First-principles data

transition-state theory on HSE06-D3(BJ)//r2SCAN+rVV10 predicts that the etch step (*O)3SiF + HF(g) → (*O)2SiF2 + *OH (HF breaking the Si-O back bond; biaxially strained by -2%) on α-cristobalite SiO2(101) slab terminated by 4.9 single Si–OH groups per nm² of surface (1.57 nm² surface cell) (remark: r2SCAN+rVV10 missed its lab check on barriers; a lower path may exist) has a log base 10 of the number of barrier crossings per second per open site from the gas at 25 °C and 1 Torr of -16.0, a log base 10 of the number of barrier crossings per second per open site from the gas at 250 °C and 1 Torr of -8.1, a log base 10 of the number of barrier crossings per second per open site from the gas at 600 °C and 1 Torr of -3.8, a log₁₀[k(25 °C)/s⁻¹] for reaction from the adsorbed complex of -15.9, a log₁₀[k(250 °C)/s⁻¹] for reaction from the adsorbed complex of -3.8 and a log₁₀[k(600 °C)/s⁻¹] for reaction from the adsorbed complex of 2.6.